First-principles data

We ran PBE on YAlIn2N4 in R-3m (remark: doubtful: it includes the strain energy of another functional's geometry) and found that its mixing energy relative to YIn$_{3}$N$_{4}$ and YAl$_{3}$N$_{4}$ in the R-3m structure is 75.22 meV/atom.
When Y$_{2}$Al$_{5}$InN$_{8}$ in R-3m, no. 166 is calculated with PBE (remark: doubtful: it includes the strain energy of another functional's geometry), the mixing energy relative to YIn$_{3}$N$_{4}$ and YAl$_{3}$N$_{4}$ in the R-3m structure is 36.61 meV/atom.